DFT results

Compound & Symmetry & Case & Functional & ρ(300 K) [micro-ohm cm] \\
\hline
tetragonal AgIn2 & P4/mmm, tetragonal & - & r²SCAN & 11 \\
trigonal ordered Zr0.5Ti0.5 & P-3m1, trigonal & superlattice with a 2 + 2 repeat & PBEsol & 89 \\